{"formula": "α-quartz SiO₂(0001) at a coverage of 9.7 F nm⁻²", "case": "etch step (*O)2SiF2 + CF4(g) → (*O)SiF3 + *OCF3 (CF4 breaking the Si-O back bond), 1.44 nm² cell", "xc": "r²SCAN+rVV10", "remark": "charges from the smooth valence density", "Bader charge of the reacting O atom at the transition state [e]": -1.53, "Bader charge of the reacting Si atom at the transition state [e]": 3.29, "Bader charge of the reacting C atom at the transition state [e]": 2.61, "Bader charge of the reacting F atom at the transition state [e]": -0.84}